We ran ωB97M(2)//PBE0-D3(BJ) on the gas-phase reaction Ti(vinyl)4 → Ti(vinyl)3 + vinyl (remark: not checked against measurements) and found that its bond dissociation enthalpy at 298 K is 250.0 kJ/mol.

When the gas-phase reaction SbH2(iPr) → SbH2 + iPr is calculated with CCSD(T)//PBE0-D3(BJ), the bond dissociation enthalpy at 298 K is 217.5 kJ/mol.

We ran ωB97M(2)//PBE0-D3(BJ) on the gas-phase reaction Cd(NH2)2 → Cd(NH2) + NH2 (remark: not checked against measurements) and found that its bond dissociation enthalpy at 298 K is 294.2 kJ/mol.

When the gas-phase reaction SiF(OH)3 → Si(OH)3 + F is calculated with PBE0-D3(BJ), the bond dissociation enthalpy at 298 K is 657.1 kJ/mol and the reaction entropy at 298 K and 1 bar is 141 J/(mol K).

We ran ωB97M-V//PBE0-D3(BJ) on the gas-phase reaction HfCl(OMe)3 → Hf(OMe)3 + Cl (remark: not checked against measurements) and found that its bond dissociation enthalpy at 298 K is 523.2 kJ/mol, its Gibbs energy of reaction at 298 K and 1 bar is 472 kJ/mol, its Gibbs energy of reaction at 500 K and 1 bar is 436 kJ/mol and its Gibbs energy of reaction at 700 K and 1 bar is 399 kJ/mol.

When the gas-phase reaction CoCp(CO)(PF3) → CoCp(CO) + PF3 is calculated with r2SCAN-D4//PBE0-D3(BJ) (remark: this method missed its lab check), the bond dissociation enthalpy at 298 K is 171.5 kJ/mol.

When the gas-phase reaction GeMe3(NEtMe) → GeMe3 + NEtMe is calculated with CCSD(T)//PBE0-D3(BJ) (remark: not checked against measurements), the bond dissociation enthalpy at 298 K is 322.5 kJ/mol.

When the gas-phase reaction Si(iBu)F3 → SiF3 + iBu is calculated with PBE0-D3(BJ), the bond dissociation enthalpy at 298 K is 395.8 kJ/mol and the reaction entropy at 298 K and 1 bar is 187 J/(mol K).